Calculated properties

## am-HfO2 with a surface F concentration of 6.7 at./nm², F atom (bonded to 2 Hf of the surface) of reacted F2 (split into 2 × F (on Hf)), adsorbate coverage of 0.84 per nm²
HSE06 ΔSCF on r2SCAN+rVV10 geometries results
remark: its lab check passed, but had no case like this; one small patch, and a learned potential made the glass; the surface is metastable, as it has a lower form; other products may be lower
core-level F 1s binding energy (from the vacuum level of the adsorbate-free surface, calibrated to one measured line): 690.03 eV

## clean monoclinic ZrO2(-111) slab, F atom (bonded to Cl, and to Zr of the surface; one of 2 alike) of intact adsorbed ClF3, adsorbate coverage of 0.75 per nm²
r2SCAN ΔSCF on r2SCAN+rVV10 geometries results
remark: its lab check passed, but had no case like this; at best metastable, as a reacted form is lower; less sure, as electrons probably drifted into a level that the hole pulls down
core-level F 1s binding energy (from the vacuum level of the adsorbate-free surface, calibrated to one measured line): 689.79 eV

## clean (010) surface of β-Ga2O3, F atom (in F4Mo; bonded to Mo; F-Mo 1.83 Å) of reacted MoF6 (split into F4Mo (on Ga and O) and 2 × F (on Ga)), adsorbate coverage of 0.73 per nm²
HSE06 ΔSCF on r2SCAN+rVV10 geometries results
remark: its lab check passed, but had no case like this; the surface is metastable, as it has a lower form; other products may be lower; less sure, as electrons probably drifted into a level that the hole pulls down
core-level F 1s binding energy (from the vacuum level of the adsorbate-free surface, calibrated to one measured line): 691.08 eV

## pristine platinum (111) substrate, F atom (bonded to Pt of the surface; one of 2 alike) of reacted XeF2 (split into Xe (on Pt) and 2 × F (on Pt)), adsorbate coverage of 0.94 per nm²
PBEsol ΔSCF on r2SCAN+rVV10 geometries results
remark: its lab check passed, but had no case like this; other products may be lower
core-level F 1s binding energy (from the Fermi level, calibrated to one measured line): 681.57 eV

## TiO2(101) (anatase, clean surface), F atom (in F3Si; bonded to Si, and to Ti of the surface) of reacted SiF4 (split into F3Si (on O and Ti) and F (on Ti)), adsorbate coverage of 0.86 per nm²
r2SCAN ΔSCF on r2SCAN+rVV10 geometries results
remark: its lab check passed, but had no case like this; other products may be lower
core-level F 1s binding energy (from the vacuum level of the adsorbate-free surface, calibrated to one measured line): 692.77 eV

## hydroxyl-terminated bixbyite In2O3(111) with 3.4 bridging OH groups per square nanometer, F atom (in C2F3O2; bonded to C; one of 3 alike) of the adsorbed product of the step OH* + CF3COOH → O2CCF3* + H2O, adsorbate coverage of 0.56 per nm²
PBEsol ΔSCF on r2SCAN+rVV10 geometries results
remark: its lab check passed, but had no case like this; the product may have lower forms
core-level F 1s binding energy (from the vacuum level of the adsorbate-free surface, calibrated to one measured line): 692.85 eV

## orthorhombic Hf0.5Zr0.5O2(100)/amorphous SiO2 stack, added F atom (bonded to 1 Hf at 2.12 Å and 1 Zr at 2.13 Å with an angle of 123°; 0.7 Å into the orthorhombic Hf0.5Zr0.5O2 from the interface) at an O vacancy with added F (charge 0; spin moment 1 μB; 0.7 Å into the orthorhombic Hf0.5Zr0.5O2 from the interface) in a stack
PBEsol ΔSCF on HSE06 geometries results
remark: atoms' shifts narrowly missed their lab check; one small model of the interface; the alloy is an ordered stand-in; the mean of any spin-split line
core-level F 1s binding energy (from the valence band maximum of orthorhombic Hf0.5Zr0.5O2, calibrated to one measured line): 683.32 eV

## Si(100)-(2×1), with one F on each dimer atom, surface F atom (bonded to Si, and to Al of the adsorbate; 0.1 Å above the adsorbate-free surface's top heavy atom) beside intact adsorbed AlMe3, coverage 0.85 per nm²
HSE06 ΔSCF on r2SCAN+rVV10 geometries results
remark: its lab check passed, but had no case like this; at best metastable, as a reacted form is lower
core-level F 1s binding energy (from the vacuum level of the adsorbate-free surface, calibrated to one measured line): 692.49 eV

## hydroxyl-terminated bixbyite Y2O3(111) with 3.1 bridging OH groups per square nanometer, F atom (in C2F3O2; bonded to C; one of 2 alike) of the adsorbed product of the step OH* + CF3COOH → O2CCF3* + H2O, adsorbate coverage of 0.52 per nm²
PBEsol ΔSCF on r2SCAN+rVV10 geometries results
remark: its lab check passed, but had no case like this; the product may have lower forms
core-level F 1s binding energy (from the vacuum level of the adsorbate-free surface, calibrated to one measured line): 693.13 eV

## (2×1)-reconstructed Ge(100) surface with one Ge–OH and one Ge–H per dimer, all Ge–OH on the same side of the row, F atom (in F5W; bonded to W; accepting an H bond from O; one of 4 alike) of the adsorbed product of the step O-H* + WF6 → O-WF5* + HF, adsorbate coverage of 0.78 per nm²
PBEsol ΔSCF on r2SCAN+rVV10 geometries results
remark: its lab check passed, but had no case like this; the product may have lower forms; less sure, as electrons probably drifted into a level that the hole pulls down
core-level F 1s binding energy (from the vacuum level of the adsorbate-free surface, calibrated to one measured line): 690.24 eV

## bare (0001)-oriented slab of hexagonal La2O3, F atom (bonded to 3 La of the surface; F-surface La 2.38 to 2.65 Å) of reacted hexafluorobutadiene (split into 3 × F (on La) and C4F3 (on La and O)), adsorbate coverage of 0.83 per nm²
HSE06 ΔSCF on r2SCAN+rVV10 geometries results
remark: its lab check passed, but had no case like this; other products may be lower; a little less sure, as it converged slowly
core-level F 1s binding energy (from the vacuum level of the adsorbate-free surface, calibrated to one measured line): 688.86 eV

## fluorinated wurtzite ZnO(0001), with 5.6 bridging F per nm², surface F atom (bonded to Si of the adsorbate; 0.7 Å above the adsorbate-free surface's top heavy atom) beside reacted SiMe3Cl (split into C3H9FSi (with F from the slab, with no bond to the surface) and Cl (on Zn)), adsorbate coverage of 0.92 per nm²
r2SCAN ΔSCF on r2SCAN+rVV10 geometries results
remark: its lab check passed, but had no case like this; the slab has an unscreened polarization field; the slab's own field lowers the top's lines by roughly 0.2 eV against the substrate's; other products may be lower
core-level F 1s binding energy (from the vacuum level of the adsorbate-free surface, calibrated to one measured line): 692.05 eV

## bare cubic TaN(100), distorted, F atom (bonded to C, and to Ta of the surface) of intact adsorbed CHF3, coverage 0.65 per nm²
r2SCAN ΔSCF on r2SCAN+rVV10 geometries results
remark: its lab check passed, but had no case like this; the thin slab distorts; the surface is metastable, as it has a lower form; the slab is probably too thin, so it may be 0.4 eV off
core-level F 1s binding energy (from the Fermi level, calibrated to one measured line): 689.28 eV

## a-HfO2/1L-WSe2 heterostructure, added F atom (bonded to 1 Hf at 1.92 Å; 0.1 Å into the monolayer WSe2 from the interface) at a Se vacancy with added 2 F (charge -1; spin moment 1 μB; 1.3 Å into the monolayer WSe2 from the interface) in a stack
HSE06 ΔSCF on HSE06+D3(BJ) geometries results
remark: atoms' shifts narrowly missed their lab check; one small model of the interface; the mean of any spin-split line
core-level F 1s binding energy (from the valence band maximum of monolayer WSe2, calibrated to one measured line): 682.95 eV

## bare a-Al2O3 surface, F atom (bonded to Al of the surface) of reacted CF2 (split into CF (on Al and O) and F (on Al)), adsorbate coverage of 0.90 per nm²
HSE06 ΔSCF on r2SCAN+rVV10 geometries results
remark: its lab check passed, but had no case like this; one small patch, and a learned potential made the glass; other products may be lower
core-level F 1s binding energy (from the vacuum level of the adsorbate-free surface, calibrated to one measured line): 690.17 eV

## La-doped HfO2/SiO2 gate stack on Si(001), added F atom (bonded to 1 Si at 1.66 Å and 2 La at 2.67 to 2.68 Å; at the SiO2/HfO2 interface nearest the channel's upper face) at an O vacancy with added F (charge +1; at the SiO2/HfO2 interface nearest the channel's upper face) in a stack
PBEsol ΔSCF on HSE06 geometries results
remark: atoms' shifts narrowly missed their lab check; one small model of the interface; a final state kept from drawing electrons into an empty level
core-level F 1s binding energy (from the valence band maximum of Si, calibrated to one measured line): 687.87 eV